First-principles data

When Si on B's site next to a vacancy of N in BN (F-43m) (charge -1, spin 1/2, about C1 symmetry, nucleus: B with 3 N at 1.54 to 1.61 Å and 1 Si at 2.02 Å, 2.7 Å from the atom with the most spin) is calculated with PBEsol on HSE06 geometries, the isotropic hyperfine parameter a for ¹¹B is 48.5 MHz, the b(¹¹B) (A∥ = a + 2b) is 7.26 MHz, the nuclear quadrupole coupling constant of ¹¹B is -1.88 MHz and the spin density integrated over the atom's Voronoi cell is 0.095 electrons.